DFT results

Calculations on BaNa2GeSSe3 [P1] with SevenNet-l3i5+D3(BJ) (machine-learned potential) yield a formation energy per atom of -1.19 eV atom⁻¹.

Calculations on orthorhombic Au4SnGeSb2 [Imma, no. 74] (Imma order with 46% unlike pairs) with r²SCAN+SOC (remark: doubtful: it includes the strain energy of another functional's geometry) yield a formation energy per atom of 0.02 eV atom⁻¹.

With PET-OMat-S (machine-learned potential), we obtain for rhombohedral PrAlH6 [R-3m, no. 166] a formation energy per atom of -0.32 eV atom⁻¹.

Calculations on rhombohedral LiNCO [R-3, no. 148] with HSE yield a formation energy per atom of -0.23 eV atom⁻¹.

With GGA-PBEsol, we obtain for rhombohedral Ta3In2S6 [R32, no. 155] a formation energy per atom of -1.02 eV atom⁻¹.

Calculations on PbSb3 [R-3m] with HSE (remark: doubtful: it includes the strain energy of another functional's geometry) yield a formation energy per atom of 0.01 eV atom⁻¹.

Calculations on BAl2N2As [P3m1] with GGA-PBEsol yield a formation energy per atom of -0.90 eV atom⁻¹.

Calculations on YCu2GeP [I4mm] with MACE-MPA-0 (machine-learned potential) yield a formation energy per atom of -0.60 eV atom⁻¹.

Calculations on MgTaBi [P4/nmm] with HSE (remark: doubtful: it includes the strain energy of another functional's geometry) yield a formation energy per atom of -0.02 eV atom⁻¹.

With HSE, we obtain for monoclinic Ga5AlN2As4 [Cm, no. 8] (remark: doubtful: it includes the strain energy of another functional's geometry) a formation energy per atom of -0.31 eV atom⁻¹.

With r²SCAN, we obtain for tetragonal V5MoFe4 [P4/mmm, no. 123] (remark: doubtful) a formation energy per atom of -0.06 eV atom⁻¹.

With MACE-MPA-0 (machine-learned potential), we obtain for orthorhombic LaZr2Sn [Cmcm, no. 63] a formation energy per atom of -0.47 eV atom⁻¹.

With DFT-LDA, we obtain for tetragonal Ca3In2O6 [I4/mmm, no. 139] (remark: doubtful: it includes the strain energy of another functional's geometry) a formation energy per atom of -2.44 eV atom⁻¹.

With vdW-DF3-opt1, we obtain for orthorhombic Zr3Bi2Sb [Cmcm, no. 63] (remark: doubtful: it includes the strain energy of another functional's geometry) a formation energy per atom of -0.55 eV atom⁻¹.

Calculations on monoclinic C2H6Zn [P2_1/c, no. 14] with PET-OMat-S (machine-learned potential) (remark: doubtful: it includes the strain energy of another functional's geometry) yield a formation energy per atom of -0.09 eV atom⁻¹.

Calculations on cubic Cr3Co [Pm-3n, no. 223] with MS-PBEl yield a formation energy per atom of 0.19 eV atom⁻¹.

Calculations on hexagonal Hf3Cu4SiGe [P-6, no. 174] with vdW-DF-C09 (remark: doubtful: it includes the strain energy of another functional's geometry) yield a formation energy per atom of -0.49 eV atom⁻¹.

With GGA-PBEsol, we obtain for orthorhombic VTe [Cmcm, no. 63] a formation energy per atom of -0.20 eV atom⁻¹.

With GGA-PBEsol, we obtain for trigonal NiAg4Al5 [P3m1, no. 156] a formation energy per atom of -0.12 eV atom⁻¹.

Calculations on orthorhombic GeBi2S2Te2 [Pmm2, no. 25] with HSE yield a formation energy per atom of -0.11 eV atom⁻¹.

With PET-OMAD-S (machine-learned potential), we obtain for tetragonal CuCdHgGaS4 [I-4, no. 82] a formation energy per atom of -0.50 eV atom⁻¹.

With DFT-LDA, we obtain for cubic HfAuCu4 [F-43m, no. 216] (remark: doubtful: it includes the strain energy of another functional's geometry) a formation energy per atom of -0.32 eV atom⁻¹.

Calculations on rhombohedral BAl3PSb3 [R3m, no. 160] with GGA-PBEsol yield a formation energy per atom of 0.24 eV atom⁻¹.

Calculations on monoclinic LiScTiCoCu2Al3 [Pm, no. 6] with r²SCAN yield a formation energy per atom of -0.31 eV atom⁻¹.

With WC, we obtain for Ca2BiNbO6 [C2/m] a formation energy per atom of -2.61 eV atom⁻¹.

With rev-vdW-DF2, we obtain for trigonal ZrSn2S6 [P-31c, no. 163] a formation energy per atom of -0.83 eV atom⁻¹.

Calculations on trigonal LaZrNi2Ge2 [P-3m1, no. 164] with RPA@r²SCAN yield a formation energy per atom of -0.78 eV atom⁻¹.

With TM, we obtain for Tl2CdGeS4 [I-42m] a formation energy per atom of -0.53 eV atom⁻¹.

With RPA@r²SCAN, we obtain for trigonal LaHfPO6 [P312, no. 149] a formation energy per atom of -3.06 eV atom⁻¹.

Calculations on triclinic LiCdInTe2Se [P1, no. 1] (P1 order with 50% unlike pairs) with r²SCAN yield a formation energy per atom of -0.77 eV atom⁻¹.

With MACE-MPA-0 (machine-learned potential), we obtain for Ag4Zn2SiGeSe4Te4 [C2] a formation energy per atom of -0.28 eV atom⁻¹.

With GGA-PBEsol, we obtain for cubic CoPt3 [Pm-3m, no. 221] a formation energy per atom of -0.05 eV atom⁻¹.